Computed values

1. second transition state in the aqueous cleavage of the Si-H bond of Si(OH)3-H by HF2⁻ with NH4⁺, 3 further explicit waters, etchant at 1 mol/L, its parts already together, associative path; at this point: Si-H breaks and H transfer: B3LYP-D4/C-PCM Si–H distance to the leaving group 1.783 Å, imaginary frequency magnitude 540 cm⁻¹
2. MoH2(EtCp)2 adsorbed on Mo(110) precovered with 9.1 O per nm², supercell area of 1.75 nm²: rev-vdW-DF2 (remark: this method missed its lab check on clean surfaces; an adsorbate's ring lies on the surface, and has nearly left its metal) binding energy to the surface (negative if bound) -3.55 eV
3. amorphous In-Ga-Zn oxide (In:Ga:Zn = 2:3:1), O atom (bonded to 2 In and 1 Ga; 1.74 Å from the defect) at interstitial H (charge -1; as a hydroxyl; nearest metals In at 2.6 Å, Ga at 2.6 Å, In at 2.7 Å, Ga at 2.8 Å and In at 2.8 Å): r2SCAN meta-GGA (remark: not checked against measurements; a learned potential made the glass; metals trap two of the electrons, and in HSE06 such forms are almost never as stable as charge +1; includes a lasting rearrangement of the glass; without the cell's charged background, about 0.2 eV higher per unit of positive charge; with the core hole its sign may differ) initial-state contribution to the O 1s binding energy shift from the average over O atoms in the defect-free film -0.03 eV, initial-state ΔBE(O 1s) vs. the same atom without the defect 0.11 eV
4. surface reaction SiH$_3$SiH$_2$SiH$_2$_ads → SiH$_3$SiH$_2$_ads + SiH$_2$_ads at the Si/Ti-terminated (0001) surface of Ti$_5$Si$_3$: harmonic transition-state theory on rev-vdW-DF2 (remark: this method missed its lab check on barriers; the program warned about an electronic state; only an estimate, as no saddle converged) log10 of the site-normalized backward rate constant in s⁻¹ at unit coverages, 300 °C -0.9
5. CaMgSi$_2$O$_6$ with an amorphous structure, reaction Ca-O + HF → Ca-F + H-O of one molecule with one Ca-O bond, at one 2.45 Å bond picked for a low product, with the attacked Ca bonded to 5 O, and the leaving O to 1 Si, 1 Mg and 1 Ca at angles of 98° and 137° to the bond, before the molecule comes: r²SCAN+rVV10 (remark: a learned potential made the glass) atoms-in-molecules (AIM) charge on the Ca undergoing attack 1.66 e, net Bader charge on the departing O -1.62 e
6. dissociation of adsorbed SiHF$_3$ into adsorbed SiHF$_2$ and F on Rh(100): rev-vdW-DF2 (remark: not checked against measurements) reaction energy relative to isolated adsorbed species, without coadsorbate interactions 0.38 eV
7. indium zinc oxide (amorphous, 1 In per 2 Zn), Zn atom (bonded to 4 O; 3.36 Å from the defect) at interstitial H (charge -1; as a hydroxyl; nearest metals Zn at 2.7 Å, In at 2.7 Å, Zn at 2.8 Å, Zn at 3.1 Å and Zn at 3.1 Å): r2SCAN meta-GGA (remark: such values missed their lab check; a learned potential made the glass; it may ionize in a larger cell; metals trap two of the electrons, and in HSE06 such forms are almost never as stable as charge +1; includes a lasting rearrangement of the glass) ⁶⁷Zn quadrupole coupling constant (C_Q) 17.2 MHz, quadrupolar asymmetry parameter η$_Q$ 0.20
8. otherwise H-covered 2×1 surface of 3C-SiC(001), reaction H2(g) + Cl* → H* + HCl(g) (exchange with a surface group; the two bonds swap partners) at a surface Si atom, adjacent Si-H group, surface supercell of 1.52 nm²: ωB97M-V//r²SCAN+rVV10 (remark: not checked against measurements) ΔE$_{ads}$ before reaction (negative if bound) -0.05 eV, net reaction energy including product desorption, from separated reactants to separated products 0.81 eV, E$_{rxn}$ with the gaseous product still adsorbed, relative to the separated reactants 0.64 eV, energy needed to release the adsorbed product into the gas phase 0.17 eV